Simulation summary

Compound; Symmetry; System; Theory; Remark; Result
ordered Hg0.75Zn0.25S; P-43m; substitutional Br impurity at the S site; a hydrogen-like model (on r2SCAN+rVV10's band mass); a hydrogen-like estimate; "donor depth below Ec 0.00 eV; deepest defect level measured from the nearest band edge 0.00 eV"
HgNi2Sc2; Cmmm; -; r2SCAN; -; "shear modulus μ 36 GPa; tensile modulus 96 GPa"